Within r2SCAN meta-GGA, Ni5Rh6Zn (Immm) is found to have a d<sub>NN</sub>(Ni–Rh) of 2.54 angstrom, a shortest Ni–Ni bond length of 2.58 angstrom and a d<sub>NN</sub>(Rh–Zn) of 2.62 angstrom.

Ca<sub>2</sub>Ag<sub>4</sub>Al<sub>3</sub> (Cmce) was studied in r2SCAN meta-GGA, where its d<sub>NN</sub>(Ag–Al) equals 2.67 angstrom and its d<sub>NN</sub>(Ca–Ag) equals 3.15 angstrom.

Within r2SCAN+rVV10, Cs<sub>3</sub>Ce<sub>2</sub>YS<sub>6</sub> (C2/m) is found to have a d<sub>NN</sub>(Y–S) of 2.78 angstrom, a d<sub>NN</sub>(Ce–S) of 2.87 angstrom and a d<sub>NN</sub>(Cs–S) of 3.47 angstrom.

Within r2SCAN meta-GGA, FeRhPdCu (F-43m) is found to have a d<sub>NN</sub>(Fe–Pd) of 2.58 angstrom, a d<sub>NN</sub>(Fe–Rh) of 2.58 angstrom and a d<sub>NN</sub>(Rh–Cu) of 2.58 angstrom.

Y<sub>4</sub>CrGa<sub>12</sub> (Im-3m) was studied in r2SCAN meta-GGA, where its d<sub>NN</sub>(Cr–Ga) equals 2.59 angstrom, its shortest Ga–Ga bond length equals 2.75 angstrom and its d<sub>NN</sub>(Y–Ga) equals 3.04 angstrom.

InVF<sub>6</sub> (Fm-3m) was studied in r2SCAN+U, where its d<sub>NN</sub>(V–F) equals 1.94 angstrom and its d<sub>NN</sub>(In–F) equals 2.07 angstrom.

Sr3In2Al (Pnma) was studied in r2SCAN meta-GGA, where its d<sub>NN</sub>(In–Al) equals 2.79 angstrom, its d<sub>NN</sub>(Sr–Al) equals 3.36 angstrom and its d<sub>NN</sub>(Sr–In) equals 3.48 angstrom.

SrGdO(BO<sub>3</sub>) (Pnma) was studied in r2SCAN meta-GGA, where its d<sub>NN</sub>(B–O) equals 1.38 angstrom, its d<sub>NN</sub>(Gd–O) equals 2.25 angstrom and its d<sub>NN</sub>(Sr–O) equals 2.38 angstrom.

Within r2SCAN meta-GGA, CaMg<sub>9</sub>Ag<sub>3</sub> (C2/m) is found to have a shortest Ag–Ag bond length of 2.83 angstrom, a d<sub>NN</sub>(Mg–Ag) of 2.83 angstrom and a d<sub>NN</sub>(Ca–Mg) of 3.47 angstrom.

Within r2SCAN meta-GGA, La3TiO4Cl5 (Pnma) is found to have a d<sub>NN</sub>(Ti–O) of 1.83 angstrom, a d<sub>NN</sub>(La–O) of 2.27 angstrom, a d<sub>NN</sub>(La–Cl) of 2.98 angstrom and a d<sub>NN</sub>(O–Cl) of 3.09 angstrom.

Within r2SCAN meta-GGA, Mg2ScO2(BO3) (Pbam) is found to have a d<sub>NN</sub>(B–O) of 1.38 angstrom, a d<sub>NN</sub>(Mg–O) of 1.96 angstrom and a d<sub>NN</sub>(Sc–O) of 2.02 angstrom.

TlCuSb2S4 (Cmcm) was studied in r2SCAN meta-GGA, where its d<sub>NN</sub>(Cu–S) equals 2.26 angstrom, its d<sub>NN</sub>(Sb–S) equals 2.72 angstrom and its d<sub>NN</sub>(Tl–S) equals 3.15 angstrom.

Within r2SCAN+U, Cs<sub>2</sub>PuO<sub>2</sub>Br<sub>4</sub> (P2<sub>1</sub>/c) is found to have a d<sub>NN</sub>(Pu–O) of 1.74 angstrom, a d<sub>NN</sub>(Pu–Br) of 2.83 angstrom and a d<sub>NN</sub>(Cs–O) of 3.34 angstrom.

Within r2SCAN+rVV10, CsYHgSe<sub>3</sub> (Cmcm) is found to have a d<sub>NN</sub>(Hg–Se) of 2.59 angstrom, a d<sub>NN</sub>(Y–Se) of 2.90 angstrom and a d<sub>NN</sub>(Cs–Se) of 3.60 angstrom.

Within r2SCAN meta-GGA, Cu<sub>3</sub>TcBr<sub>2</sub>F<sub>6</sub> (C2/m) is found to have a d<sub>NN</sub>(Tc–F) of 1.93 angstrom, a d<sub>NN</sub>(Cu–F) of 1.97 angstrom and a d<sub>NN</sub>(Cu–Br) of 2.29 angstrom.

Within r2SCAN+rVV10, C<sub>6</sub>H<sub>4</sub>N<sub>2</sub>O (P2<sub>1</sub>/c) is found to have a d<sub>NN</sub>(C–H) of 1.08 angstrom, a d<sub>NN</sub>(C–N) of 1.16 angstrom, a d<sub>NN</sub>(O–N) of 1.28 angstrom and a shortest C–C bond length of 1.37 angstrom.

Within r2SCAN+rVV10, La<sub>2</sub>NIBr<sub>2</sub> (C2/m) is found to have a d<sub>NN</sub>(La–N) of 2.37 angstrom, a d<sub>NN</sub>(La–Br) of 3.03 angstrom and a d<sub>NN</sub>(La–I) of 3.35 angstrom.

KAgPuBr5 (C2/c) was studied in r2SCAN+U, where its d<sub>NN</sub>(Ag–Br) equals 2.67 angstrom, its d<sub>NN</sub>(Pu–Br) equals 2.87 angstrom and its d<sub>NN</sub>(K–Br) equals 3.27 angstrom.

CaNi<sub>4</sub>GeP<sub>2</sub> (P4/mmm) was studied in r2SCAN meta-GGA, where its d<sub>NN</sub>(Ni–P) equals 2.24 angstrom, its d<sub>NN</sub>(Ni–Ge) equals 2.37 angstrom and its d<sub>NN</sub>(Ca–P) equals 2.99 angstrom.

Within r2SCAN meta-GGA, SrCuAtO<sub>6</sub> (P312) is found to have a d<sub>NN</sub>(Cu–O) of 1.99 angstrom, a d<sub>NN</sub>(At–O) of 2.00 angstrom and a d<sub>NN</sub>(Sr–O) of 2.54 angstrom.

HfMn<sub>2</sub>Co<sub>9</sub> (R-3m) was studied in r2SCAN meta-GGA, where its shortest Co–Co bond length equals 2.32 angstrom, its d<sub>NN</sub>(Mn–Co) equals 2.71 angstrom and its d<sub>NN</sub>(Hf–Co) equals 2.73 angstrom.

Within r2SCAN+U+rVV10, Mn3Ge5Br16 (Cm) is found to have a d<sub>NN</sub>(Ge–Br) of 2.63 angstrom and a d<sub>NN</sub>(Mn–Br) of 2.66 angstrom.

TiIr<sub>4</sub>Zn<sub>2</sub>Ge (P4/mmm) was studied in r2SCAN meta-GGA, where its d<sub>NN</sub>(Ir–Ge) equals 2.60 angstrom, its d<sub>NN</sub>(Ir–Zn) equals 2.60 angstrom and its d<sub>NN</sub>(Ti–Ir) equals 2.65 angstrom.

Nd<sub>2</sub>MoC<sub>2</sub> (P4<sub>2</sub>/mnm) was studied in r2SCAN meta-GGA, where its d<sub>NN</sub>(Mo–C) equals 2.07 angstrom and its d<sub>NN</sub>(Nd–C) equals 2.50 angstrom.

Within r2SCAN meta-GGA, Sr<sub>12</sub>Cu<sub>5</sub>In (Immm) is found to have a shortest Cu–Cu bond length of 2.43 angstrom, a d<sub>NN</sub>(Sr–Cu) of 3.14 angstrom and a d<sub>NN</sub>(Sr–In) of 3.77 angstrom.

Within r2SCAN+U, Co<sub>2</sub>Mn<sub>3</sub>Cr<sub>3</sub>O<sub>16</sub> (Cm) is found to have a d<sub>NN</sub>(Cr–O) of 1.80 angstrom, a d<sub>NN</sub>(Co–O) of 1.84 angstrom and a d<sub>NN</sub>(Mn–O) of 1.88 angstrom.

ScZrPd<sub>2</sub> (Fm-3m) was studied in r2SCAN meta-GGA, where its d<sub>NN</sub>(Sc–Pd) equals 2.87 angstrom and its d<sub>NN</sub>(Zr–Pd) equals 2.87 angstrom.

Within r2SCAN meta-GGA, LiSmEu<sub>2</sub>O<sub>4</sub> (Pnma) is found to have a d<sub>NN</sub>(Li–O) of 1.85 angstrom, a d<sub>NN</sub>(Sm–O) of 2.29 angstrom and a d<sub>NN</sub>(Eu–O) of 2.51 angstrom.

Rb2LiNp3O12 (R-3m) was studied in r2SCAN meta-GGA, where its d<sub>NN</sub>(Np–O) equals 1.81 angstrom, its d<sub>NN</sub>(Li–O) equals 2.08 angstrom and its d<sub>NN</sub>(Rb–O) equals 3.23 angstrom.

Y3InC3 (Pmma) was studied in r2SCAN meta-GGA, where its shortest C–C bond length equals 1.32 angstrom, its d<sub>NN</sub>(In–C) equals 2.31 angstrom and its d<sub>NN</sub>(Y–C) equals 2.35 angstrom.

EuPaN<sub>2</sub> (R-3m) was studied in r2SCAN meta-GGA, where its d<sub>NN</sub>(Pa–N) equals 2.37 angstrom and its d<sub>NN</sub>(Eu–N) equals 2.71 angstrom.

Within r2SCAN meta-GGA, Ir2ZnB (P63/mmc) is found to have a d<sub>NN</sub>(Ir–B) of 2.18 angstrom and a d<sub>NN</sub>(Ir–Zn) of 2.70 angstrom.